r2SCAN on HSE06 geometries gives a Cd_Ti center in tetragonal STO (I4/mcm, no. 140) (spin-1/2 center with charge -1 and roughly C1 symmetry) (remark: this charge is never the stable one; some of the distortion may be the host's own) a net spin on all the Cd atoms of 0.04 electrons, a net spin on all the O atoms of 1.01 electrons, a net spin on all the Sr atoms of -0.01 electrons and a net spin on all the Ti atoms of -0.04 electrons.
DD-PBE0 on HSE06 geometries predicts that a Cd_Ge center in diamond-cubic germanium (Fd-3m, no. 227) (in the 0 charge state with spin 1, roughly C_3v point symmetry, at the measured lattice) (remark: probably depends on the cell's size; sensitive to the k-mesh) has a net spin on all the Cd atoms of 0.13 electrons and a net spin on all the Ge atoms of 1.87 electrons.